Calculated properties

Calculations on Ni₂FeTi₃(PO₄)₆ (R3, no. 146) with r²SCAN+U shifted to the HSE06 gap yield a calculated onset above band gap of 0.03 eV, an onset of direct absorption at 10 per μm of 1.08 eV, a direct absorption at 589 nm of 0.00 per μm and an efficiency of an ideal solar cell 0.5 μm thick by direct absorption of 10.3 %.
With r²SCAN, we obtain for Sc6RhAs2 (P-62m) a volume of 20.2 Å³/atom.
Calculations on SrAu₂GaAl (P4/nmm, no. 129) with r²SCAN yield a mean Bader charge (Sr) of 1.43 e, a mean Bader charge (Au) of -1.67 e, a mean Bader charge (Ga) of 0.28 e and a mean Bader charge (Al) of 1.63 e.
With r²SCAN, we obtain for LaIrCuGe₂ (I-4m2, no. 119) a resistivity times mean free path along worst axis of 19.0 ×10⁻¹⁶ Ω m².
With r²SCAN+rVV10, we obtain for C14H22O4 (P21) an energy above hull of 163 meV/atom, a cohesive energy of 4.54 eV/atom and a density of 1.40 g/cm³.
With r²SCAN+rVV10, we obtain for Sn2PoS6 (P-31m) a volume of 24.4 Å³/atom.
Calculations on Tl₂Rh₂US₆ (C2/m, no. 12) with r²SCAN yield a calculated band gap of 0.09 eV.
With r²SCAN, we obtain for Sr2CaZn4Ga3 (P-4m2) a quadrupole coupling size (Ca) of 2.47 MHz and a highest NQR line (Ca) of 0.530 MHz.
With r²SCAN, we obtain for ReTc₂N (P-6m2, no. 187) an electrons per atom (filled shells, Re 5d) of 5.8, a band centre from the Fermi level (filled shells, Re 5d) of -3.21 eV, an electrons per atom (filled shells, Tc 4d) of 5.8, a band centre from the Fermi level (filled shells, Tc 4d) of -3.35 eV, an electrons per atom (filled shells, N 2p) of 4.0 and a band centre from the Fermi level (filled shells, N 2p) of -6.27 eV.
Calculations on HgMn(SeO₄)₂ (C2/m, no. 12) with r²SCAN+U yield a sizes of spin moments (with spin-orbit coupling, Mn) of 4.19 μB.
With r²SCAN, we obtain for Sc2Ni3Pt3 (Pmmm) a mean Bader charge (Sc) of 1.63 e, a mean Bader charge (Ni) of -0.12 e and a mean Bader charge (Pt) of -0.97 e.
With r²SCAN+U shifted to the HSE06 gap, we obtain for Li2UF6 (P-31m) an onset of direct absorption at 1 per μm of 6.81 eV, a calculated onset above band gap of 3.15 eV, an onset of direct absorption at 10 per μm of 6.99 eV, a direct absorption at 589 nm of 0.00 per μm and an efficiency of an ideal solar cell 0.5 μm thick by direct absorption of 0.0 %.